Calculated properties

monoclinic hafnium dioxide (P21/c, no. 14), interstitial B (B_{i}), spin-polarized, total moment 0 μB at charge state +3 and 1 μB at charge state +2, not the lowest-energy structure but a metastable one at charge state +3; DD-r2SCAN (remark: one charge is never the lowest (negative U); the host also self-traps holes; from an extrapolated curve; such barriers missed their lab check, and real ones can be far lower); non-radiative hole-capture barrier by Marcus theory, starting from charge state +2 0.83 eV
4H-SiC (P63mc), interstitial Rh, net spin 2 μB at charge +1 and 1 μB at charge 0, in a metastable form at charge +1; DD-r2SCAN (remark: other motions may carry the capture; the carrier changes its orbital on the way; such barriers missed their lab check, and real ones can be far lower); activation barrier for capture of an electron at charge +1, Marcus model 1.48 eV
ordered Hf0.5Zr0.5O2 (Pc, no. 7), Mg atom occupying a Hf lattice site (Mg_{Hf}), net spin moment: 0 μB for charge 0, 1 μB for charge -1; HISS (remark: the same atoms are lower as another defect; one charge is never the lowest (negative U); one vibration describes it poorly; the host also self-traps holes; from an extrapolated curve; such barriers missed their lab check, and real ones can be far lower); non-radiative hole-capture barrier by Marcus theory, starting from charge state -1 0.26 eV
β-Ga2O3 (C2/m), Tc on Ga's site, on the Ga site with 6 O neighbours at a mean 2.00 Å, net spin 2 μB at charge +2 and 3 μB at charge +1; DD-r2SCAN (remark: the host also self-traps holes; such barriers missed their lab check, and real ones can be far lower); non-radiative hole-capture barrier by Marcus theory, starting from charge state +1 0.01 eV
germanium, substitutional Cu dopant (Cu_{Ge}), net spin moment: 2 μB for charge -1, 1 μB for charge -2; DFT-r2SCAN (remark: the spin is unsure; depends on the cell's size; the carrier changes its orbital on the way; such barriers missed their lab check, and real ones can be far lower); activation barrier for capture of an electron at charge -1, Marcus model 0.11 eV; non-radiative hole-capture barrier by Marcus theory, starting from charge state -2 0.62 eV
beta-trisilicon tetranitride, Bi atom occupying a Si lattice site (Bi_{Si}), spin-polarized, total moment 1 μB at charge state 0 and 0 μB at charge state -1, not the lowest-energy structure but a metastable one at charge state -1; DFT-HSE06 (remark: one charge is never the lowest (negative U); other motions may carry the capture; such barriers missed their lab check, and real ones can be far lower); activation barrier for capture of an electron at charge 0, Marcus model 1.19 eV
α-quartz silicon(IV) oxide (P3221, no. 154), Pb atom occupying a Si lattice site (Pb_{Si}), net spin moment: 0 μB for charge 0, 1 μB for charge -1; DD-r2SCAN (remark: other motions may carry the capture; one vibration describes it poorly; such barriers missed their lab check, and real ones can be far lower); activation barrier for capture of an electron at charge 0, Marcus model 0.86 eV
elemental silicon, substitutional Mg dopant (Mg_{Si}), net spin moment: 2 μB for charge 0, 1 μB for charge -1; HISS (remark: the spin is unsure; the carrier changes its orbital on the way; such barriers missed their lab check, and real ones can be far lower); activation barrier for capture of an electron at charge 0, Marcus model 0.58 eV; non-radiative hole-capture barrier by Marcus theory, starting from charge state -1 0.31 eV
carbon (Fd-3m, no. 227), substitutional Be dopant (Be_{C}), net spin moment: 2 μB for charge 0, 1 μB for charge -1; DFT-r2SCAN (remark: the spin is unsure; the carrier changes its orbital on the way; other motions may carry the capture; such barriers missed their lab check, and real ones can be far lower); non-radiative hole-capture barrier by Marcus theory, starting from charge state -1 0.52 eV
bixbyite indium sesquioxide (Ia-3, no. 206), In vacancy (V_{In}), In site, CN = 6 (O), d_avg = 2.19 Å, M = 3 μB (q = +2), 2 μB (q = +1); HISS (remark: the same atoms are lower as another defect; the spin is unsure; such barriers missed their lab check, and real ones can be far lower); activation barrier for capture of an electron at charge +2, Marcus model 0.30 eV
corundum (aluminium oxide), P atom occupying an Al lattice site (P_{Al}), net spin moment: 0 μB for charge 0, 1 μB for charge -1; DFT-r2SCAN (remark: other motions may carry the capture; from an extrapolated curve; such barriers missed their lab check, and real ones can be far lower); non-radiative hole-capture barrier by Marcus theory, starting from charge state -1 0.49 eV
zinc-blende GaP, Tc on Ga's site, net spin 0 μB at charge 0 and 1 μB at charge -1; DD-r2SCAN (remark: such barriers missed their lab check, and real ones can be far lower); activation barrier for capture of an electron at charge 0, Marcus model 0.28 eV
hexagonal La2O3 (P-3m1), Mn on La's site, net spin 4 μB at charge 0 and 5 μB at charge -1; DD-r2SCAN (remark: the carrier changes its orbital on the way; one vibration describes it poorly; other motions may carry the capture; the host also self-traps holes; such barriers missed their lab check, and real ones can be far lower); non-radiative hole-capture barrier by Marcus theory, starting from charge state -1 0.02 eV
gallium mononitride, Pt atom occupying a Ga lattice site (Pt_{Ga}), net spin moment: 3 μB for charge 0, 2 μB for charge -1; DFT-r2SCAN (remark: the carrier changes its orbital on the way; such barriers missed their lab check, and real ones can be far lower); activation barrier for capture of an electron at charge 0, Marcus model 0.01 eV; classical barrier for hole capture at charge state -1 (configuration-coordinate diagram) 0.84 eV; non-radiative hole-capture barrier by Marcus theory, starting from charge state -1 0.74 eV
indium gallium zinc oxide (P2/m, no. 10), complex of a Li atom occupying a Zn lattice site and an In vacancy (Li_{Zn}–V_{In}), cation-ordered structure, In site coordinated by 6 O, average distance 2.19 Å, total magnetic moment 2 μB for q = 0 and 1 μB for q = -1; DFT-HSE06 (remark: the same atoms are lower as another defect; from an extrapolated curve; such barriers missed their lab check, and real ones can be far lower); activation barrier for capture of an electron at charge 0, Marcus model 0.17 eV; classical barrier for hole capture at charge state -1 (configuration-coordinate diagram) 0.00 eV; non-radiative hole-capture barrier by Marcus theory, starting from charge state -1 0.00 eV